When the recoil ejection of N from the surface of N-modified Cu(111) (6.1 N nm⁻² added to the bare surface) (kick along the outward normal to the N atom, which has 4 N-Cu bonds to the surface and lies 0.16 Å below the highest atom, 0.66 nm² cell at 0 K, one trajectory after a recoil of 6.124 eV) is calculated with r2SCAN molecular dynamics, the instantaneous restoring force experienced by N at time 86.74 fs is 0.16 eV/Å and the instantaneous restoring force experienced by N at time 109.2 fs is 0.05 eV/Å.